HfSnO4 [Cmmm] by HSE06 -> HSE06 Raman efficiency of the most intense line above 50 cm⁻¹ 67.0 10⁻⁹ per cm and steradian, HSE06 Raman efficiency summed over all non-longitudinal modes above 50 cm⁻¹ 182.2 10⁻⁹ per cm and steradian, integrated intensity of the strongest Raman mode normalized to the total spectral area, calculated with HSE06 37 %, maximum phonon frequency ω_max at Γ (HSE06, no NAC) 785 1/cm